Calculated properties

When monoclinic arsenic trisulfide (010) covered by cubic cesium chloride (110) is calculated with r2SCAN+rVV10, the work of separation W_sep is 0.302 J/m^2, the closest atomic contact across the interface is 3.25 angstrom and the interface dipole barrier is -0.505 eV. We ran r2SCAN+rVV10 with HSE06 band edges on a film of cubic calcium sulfide (100) on tetragonal copper cadmium tin sulfide (001) and found that its valence band discontinuity ΔEv (positive if higher in the film) is -0.612 eV and its conduction band discontinuity ΔEc (positive if higher in the film) is 1.71 eV. We ran r2SCAN+rVV10 on cubic titanium carbide (100) covered by hexagonal zirconium(10-11) and found that its work of separation W_sep is 3.73 J/m^2, its closest atomic contact across the interface is 2.25 angstrom and its contact potential difference Φ(film) − Φ(substrate) is -0.719 eV. When tetragonal Ba3In2O6(001) covered by bcc niobium(110) is calculated with r2SCAN+rVV10 (remark: this method failed a lab check: work of separation), the work of separation W_sep is 1.76 J/m^2. We ran r2SCAN+rVV10 on monoclinic arsenic telluride (201) covered by tetragonal InGaSb2(001) [zincblende (100)] and found that its work of separation W_sep is 0.395 J/m^2, its closest atomic contact across the interface is 2.70 angstrom and its interface dipole barrier is -0.196 eV. When Ti3Si/amorphous hafnium oxide is calculated with r2SCAN with HSE06 band edges (remark: a learned potential made the glass; doubtful), the Schottky barrier height for holes is 4.27 eV. When trigonal SrMg2Sb2(0001) covered by bcc molybdenum(110) is calculated with r2SCAN+rVV10, the closest atomic contact across the interface is 2.67 angstrom and the interface dipole barrier is 1.77 eV. We ran r2SCAN+rVV10 on cubic gallium arsenide (100) covered by tetragonal zinc phosphide (001) and found that its work of separation W_sep is 0.773 J/m^2, its closest atomic contact across the interface is 2.43 angstrom and its interface dipole barrier is 0.0314 eV. We ran HSE06 with spin–orbit coupling on In0.25Al0.75N/Al0.3125Ga0.6875N on GaN(0001) and found that its calculated band gap Eg of the second layer is 3.80 eV. We ran r2SCAN+rVV10 on tetragonal copper indium sulfide (101) covered by half-Heusler LiAlSi(110) and found that its work of separation W_sep is 1.34 J/m^2, its closest atomic contact across the interface is 2.33 angstrom and its interface dipole barrier is -0.973 eV. We ran r2SCAN+rVV10 on tetragonal copper gallium diselenide (110) covered by orthorhombic KAs(001) and found that its work of separation W_sep is 0.459 J/m^2, its closest atomic contact across the interface is 2.55 angstrom and its interface dipole barrier is -2.31 eV. We ran r2SCAN+rVV10 on P63/mmc Ta2AlC(0001) on P-4m2 HgCdTe2(100) [zincblende (110)] (remark: this method failed a lab check: work of separation) and found that its work of separation W_sep is 2.35 J/m^2. We ran r2SCAN+rVV10 with HSE06 band edges on a film of cubic scandium fluoride (110) on titanium dioxide (112) [I41/amd] and found that its valence band discontinuity ΔEv (positive if higher in the film) is -2.31 eV and its conduction band discontinuity ΔEc (positive if higher in the film) is 2.89 eV. We ran r2SCAN+rVV10 on Fm-3m Mg2Si(110) on Fm-3m Ar(110) and found that its work of separation W_sep is 0.0520 J/m^2, its closest atomic contact across the interface is 3.97 angstrom and its interface dipole barrier is 0.180 eV. We ran r2SCAN+rVV10 on P63/mmc Cr2AlC(0001) on P4mm PbTiO3(100) and found that its closest atomic contact across the interface is 1.96 angstrom and its interface dipole barrier is 1.17 eV. When P63/mmc Mg(0001) on P4/nmm TmOI(001) is calculated with r2SCAN+rVV10 with HSE06 band edges (remark: this method failed a lab check: a barrier's change between two metals on one substrate; 4f levels left out), the Schottky barrier height for electrons is 1.06 eV and the Schottky barrier height for holes is 2.96 eV.